When the W_Hf-Mg_Hf complex in HfZrO4 (space group Pc) (atomically ordered alloy, global-minimum geometry for each charge state q) is calculated with DD-r2SCAN (remark: not checked against measurements), the relaxation volume (charge -2, Fermi level at the valence band top) is -0.2 Å³ and the relaxation volume (charge -2, Fermi level at the conduction band bottom) is -4.5 Å³.
We ran r2SCAN meta-GGA on the Li_i-Y_Hf complex in monoclinic HfO2 (lowest formation energy configuration for each q) (remark: not checked against measurements) and found that its relaxation volume (charge 0) is 10.0 Å³, its slope of the formation energy with tensile biaxial strain in the (001) plane (charge 0) is -180 meV/% and its slope of the formation energy with tensile strain under uniaxial stress along [100] (charge 0) is -83 meV/%.
We ran DD-r2SCAN on the C_i-Ge_C complex in diamond (C) (lowest formation energy configuration for each q) and found that its relaxation volume (charge +1, Fermi level at the valence band top) is 21.1 Å³, its relaxation volume (charge +1, Fermi level at the conduction band bottom) is 22.0 Å³, its slope of the formation energy with tensile biaxial strain in the (001) plane (charge +1, Fermi level at the valence band top, minimum over orientations) is -1270 meV/%, its slope of the formation energy with tensile biaxial strain in the (001) plane (charge +1, Fermi level at the valence band top, maximum over orientations) is -772 meV/%, its slope of the formation energy with tensile strain under uniaxial stress along [110] (charge +1, Fermi level at the valence band top, minimum over orientations) is -661 meV/% and its slope of the formation energy with tensile strain under uniaxial stress along [110] (charge +1, Fermi level at the valence band top, maximum over orientations) is -333 meV/%.
When Ga on Al's site next to La on Al's site in alpha-Al2O3 (space group R-3c) (in its lowest form at each charge) is calculated with HSE06 hybrid DFT (remark: not checked against measurements), the relaxation volume (charge 0) is 20.9 Å³, the slope of the formation energy with tensile biaxial strain in the (001) plane (charge 0) is -693 meV/%, the slope of the formation energy with tensile strain under uniaxial stress along [100] (charge 0, minimum over orientations) is -247 meV/% and the slope of the formation energy with tensile strain under uniaxial stress along [100] (charge 0, maximum over orientations) is -241 meV/%.
When the F_O-F_O complex in sinoite (Si2N2O) (lowest formation energy configuration for each q) is calculated with HSE06 hybrid DFT (remark: the pair may not be bound; not checked against measurements), the relaxation volume (charge -2, Fermi level at the valence band top) is -8.3 Å³, the relaxation volume (charge -2, Fermi level at the conduction band bottom) is -26.9 Å³, the slope of the formation energy with tensile biaxial strain in the (001) plane (charge -2, Fermi level at the valence band top) is 253 meV/% and the slope of the formation energy with tensile strain under uniaxial stress along [100] (charge -2, Fermi level at the valence band top) is 156 meV/%.
We ran DFT (PBEsol) on Ga on Al's site next to a vacancy of Al in zinc-blende AlAs (space group F-43m) (in the lowest form on its migration path) (remark: a rival form or path lies close; not checked against measurements) and found that its relaxation volume (charge -3, Fermi level at the valence band top) is -14.8 Å³ and its relaxation volume (charge -3, Fermi level at the conduction band bottom) is -3.6 Å³.
When the Si_Zr-Ge_Zr complex in monoclinic ZrO2 (lowest formation energy configuration for each q) is calculated with r2SCAN meta-GGA (remark: not checked against measurements), the relaxation volume (charge 0) is -0.7 Å³, the slope of the formation energy with tensile biaxial strain in the (001) plane (charge 0) is 228 meV/% and the slope of the formation energy with tensile strain under uniaxial stress along [100] (charge 0) is -23 meV/%.
When He_i in TaN (space group P-62m) (alternative low-energy configuration, He coordinated to 1 Ta and 3 N, 1.57 Å from the closest Ta site of the defect-free lattice) is calculated with r2SCAN meta-GGA (remark: rough, from a coarse k-mesh), the relaxation volume is 4.7 Å³.
When the v_Ga-S_As complex in CuAu-I ordered InGaAs2 (atomically ordered alloy, global-minimum geometry for each charge state q) is calculated with HSEsol (remark: not checked against measurements), the relaxation volume (charge 0) is -16.1 Å³, the slope of the formation energy with tensile biaxial strain in the (001) plane (charge 0) is 32 meV/%, the slope of the formation energy with tensile strain under uniaxial stress along [100] of the tetragonal cell (charge 0, minimum over orientations) is -14 meV/% and the slope of the formation energy with tensile strain under uniaxial stress along [100] of the tetragonal cell (charge 0, maximum over orientations) is 45 meV/%.
When K_i in β-SiC (minimum-energy geometry along the jump path) is calculated with DFT (PBEsol) (remark: not checked against measurements), the relaxation volume (charge +1, Fermi level at the valence band top) is 18.9 Å³ and the relaxation volume (charge +1, Fermi level at the conduction band bottom) is 18.3 Å³.
When Y on Zr's site next to interstitial H in ZrSiO4 (space group I41/amd) (in its lowest form at each charge) is calculated with r2SCAN meta-GGA (remark: not checked against measurements), the relaxation volume (charge 0) is 9.8 Å³, the slope of the formation energy with tensile biaxial strain in the (001) plane (charge 0) is -201 meV/%, the slope of the formation energy with tensile strain under uniaxial stress along [100] (charge 0, minimum over orientations) is -128 meV/% and the slope of the formation energy with tensile strain under uniaxial stress along [100] (charge 0, maximum over orientations) is -64 meV/%.
When the H_i-Si_Ge complex in Ge (lowest formation energy configuration for each q) is calculated with HSE06 hybrid DFT, the relaxation volume (charge +1, Fermi level at the valence band top) is 9.2 Å³, the relaxation volume (charge +1, Fermi level at the conduction band bottom) is 17.4 Å³, the slope of the formation energy with tensile biaxial strain in the (001) plane (charge +1, Fermi level at the valence band top) is -54 meV/%, the slope of the formation energy with tensile strain under uniaxial stress along [110] (charge +1, Fermi level at the valence band top, minimum over orientations) is -42 meV/% and the slope of the formation energy with tensile strain under uniaxial stress along [110] (charge +1, Fermi level at the valence band top, maximum over orientations) is -11 meV/%.
When S_Nb in Nb is calculated with RPBE (remark: the same calculation in PBEsol missed its lab check), the relaxation volume is -3.7 Å³, the slope of the formation energy with tensile biaxial strain in the (110) plane (minimum over orientations) is -20 meV/%, the slope of the formation energy with tensile biaxial strain in the (110) plane (maximum over orientations) is 60 meV/% and the slope of the formation energy with tensile strain under uniaxial stress along [100] is 11 meV/%.
We ran DD-r2SCAN on Rh on Ge's site in rutile GeO2 (space group P42/mnm) (in its lowest form at each charge) (remark: not checked against measurements) and found that its relaxation volume (charge -1, Fermi level at the valence band top) is 5.5 Å³, its relaxation volume (charge -1, Fermi level at the conduction band bottom) is -2.9 Å³, its slope of the formation energy with tensile biaxial strain in the (001) plane (charge -1, Fermi level at the valence band top) is -85 meV/% and its slope of the formation energy with tensile strain under uniaxial stress along [100] (charge -1, Fermi level at the valence band top) is -22 meV/%.
We ran HSE06 hybrid DFT on the Ti_Mg-F_O complex in MgO (lowest formation energy configuration for each q) (remark: the pair may not be bound; not checked against measurements) and found that its relaxation volume (charge +2, Fermi level at the valence band top) is 6.1 Å³ and its relaxation volume (charge +2, Fermi level at the conduction band bottom) is 26.7 Å³.
We ran DD-r2SCAN on the S_O-S_O complex in α-quartz SiO2 (space group P3221) (lowest formation energy configuration for each q) (remark: not checked against measurements) and found that its relaxation volume (charge 0) is 40.1 Å³, its slope of the formation energy with tensile biaxial strain in the (001) plane (charge 0) is -165 meV/%, its slope of the formation energy with tensile strain under uniaxial stress along [100] (charge 0, minimum over orientations) is -94 meV/% and its slope of the formation energy with tensile strain under uniaxial stress along [100] (charge 0, maximum over orientations) is -39 meV/%.
When Sn_Cd in CdTe (lowest formation energy configuration for each q) is calculated with r2SCAN meta-GGA (remark: not checked against measurements), the relaxation volume (charge +2, Fermi level at the valence band top) is 17.5 Å³, the relaxation volume (charge +2, Fermi level at the conduction band bottom) is 43.0 Å³, the slope of the formation energy with tensile biaxial strain in the (001) plane (charge +2, Fermi level at the valence band top) is -29 meV/% and the slope of the formation energy with tensile strain under uniaxial stress along [110] (charge +2, Fermi level at the valence band top) is -14 meV/%.
We ran DD-r2SCAN on B on Ga's site next to Mn on Ga's site in wurtzite GaN (space group P63mc) (in its lowest form at each charge) (remark: not checked against measurements) and found that its relaxation volume (charge 0) is -11.6 Å³, its slope of the formation energy with tensile biaxial strain in the (001) plane (charge 0) is 212 meV/%, its slope of the formation energy with tensile strain under uniaxial stress along [100] (charge 0, minimum over orientations) is 26 meV/% and its slope of the formation energy with tensile strain under uniaxial stress along [100] (charge 0, maximum over orientations) is 97 meV/%.
When He diffusing interstitially in CoSi2 (space group Fm-3m) (helium substitutes for and ejects a lattice cobalt atom during migration, bottleneck saddle for 3D percolation, 8 Si and 6 Co around He, host Co pushed off the lattice sites) is calculated with r2SCAN meta-GGA (remark: rough, from a coarse k-mesh), the relaxation volume is 9.8 Å³.
When interstitial O next to a vacancy of Zr in Zr4Al3 (space group P6/mmm) (vacancy on the 2d Zr site) is calculated with r2SCAN meta-GGA (remark: only metastable, as the same atoms are lower as a pair), the relaxation volume (189-site supercell) is -1.0 Å³, the distance from the defect atom to the nearest Zr atom is 2.12 Å, the distance from the O defect atom to the center of the vacant site is 1.63 Å and the Bader charge of the O defect atom is -1.37 e.
When Sn on In's site next to a vacancy of P in zinc-blende InP (space group F-43m) (in its lowest form at each charge) is calculated with DD-r2SCAN, the relaxation volume (charge 0) is -13.8 Å³, the slope of the formation energy with tensile biaxial strain in the (001) plane (charge 0, minimum over orientations) is 10 meV/%, the slope of the formation energy with tensile biaxial strain in the (001) plane (charge 0, maximum over orientations) is 148 meV/%, the slope of the formation energy with tensile strain under uniaxial stress along [110] (charge 0, minimum over orientations) is -23 meV/% and the slope of the formation energy with tensile strain under uniaxial stress along [110] (charge 0, maximum over orientations) is 126 meV/%.
We ran DFT (PBEsol) on P_i in cubic BAs (minimum-energy geometry along the jump path) (remark: a rival form or path lies close; not checked against measurements) and found that its relaxation volume (charge +1, Fermi level at the valence band top) is 26.2 Å³ and its relaxation volume (charge +1, Fermi level at the conduction band bottom) is 25.0 Å³.
We ran r2SCAN meta-GGA on F trapped at a vacancy of Nb in Nb2N (space group P-31m) (F next to 3 Nb and 3 N) (remark: rough, from a coarse k-mesh) and found that its relaxation volume is -1.4 Å³.
We ran DFT (PBEsol) on the v_Be-Li_Be complex in wurtzite BeO (minimum-energy geometry along the jump path) (remark: the pair may not be bound; a rival form or path lies close; not checked against measurements) and found that its relaxation volume (charge -3, Fermi level at the valence band top) is 11.6 Å³ and its relaxation volume (charge -3, Fermi level at the conduction band bottom) is -11.5 Å³.